Compound  Symmetry  System  Method  Result
LaRh4Sn6  I-42m  Pb substituting for Sn (site 1 of 2), 1 in 18  PBEsol  substitutional energy 0.80 eV
Ru$_{3}$RhPt$_{2}$  P3m1, no. 156  -  r²SCAN  density of states within about 0.2 eV of the Fermi energy 1.037 states/eV per atom